Simulation summary

Formula  Symmetry  Case  Theory  Calculated energy gap [eV]  experiment
CoFe<sub>2</sub>Mn  Cmmm  biaxial ε<sub>∥</sub> = +4.5%, (100) plane  SCAN  0.00  -
α-SnO  P4/nmm  biaxial ε<sub>∥</sub> = +1.5%, (001) plane  PBEsol+D3(BJ)  0.00  unstrained SnO (P4/nmm): band gap 0.7 eV (indirect, optical absorption)
GeBi<sub>2</sub>Te<sub>4</sub>  R-3m  biaxial ε<sub>∥</sub> = -2%, (0001) plane  DFT-LDA  0.22  unstrained GeBi2Te4 (R-3m): band gap 0.2 eV (0 K)
AlB<sub>4</sub>N<sub>3</sub>As<sub>2</sub>  Cm  -  rev-vdW-DF2  0.50  -
Cd2SSe  P63mc  on the lattice of Hg2SSe  LAK  1.46  -
In₄S₂SeTe  -  freestanding sheet  HSE06@PBE  2.10  -
GaInY<sub>2</sub>O<sub>6</sub>  P-6m2  biaxial ε<sub>∥</sub> = +2%, (0001) plane  PBE0@PBE  4.62  -
In<sub>4</sub>Se<sub>3</sub>S  P3m1  -  GW (G0W0@PBEsol)  0.88  -
Zr<sub>3</sub>SrPb<sub>2</sub>O<sub>9</sub>  P4/mmm  -  HSE  3.94  -
In<sub>3</sub>P<sub>2</sub>As  Cc  ε_[001] = +1%, uniaxial  GGA-PBE  0.27  -
cubic HfSrO<sub>3</sub>  Pm-3m  -  HSE06@PBE  5.58  band gap 6.1 eV (cubic perovskite)
AlBiO<sub>3</sub>  Pmm2  pressurized to 12 GPa  GGA-PBEsol  0.00  -
Mg<sub>2</sub>HgS<sub>2</sub>Se  P3m1  -  r2SCAN+D3(BJ)  1.53  -
HgCd<sub>2</sub>F<sub>6</sub>  P-3m1  biaxial ε<sub>∥</sub> = +1.5%, (0001) plane  AM05  1.94  -
Al<sub>2</sub>PAs  P3m1  biaxial ε<sub>∥</sub> = +1%, (0001) plane  HSE06@PBE  2.38  -
Al<sub>2</sub>GaInSe<sub>6</sub>  R3  -  GGA-PBEsol  0.19  -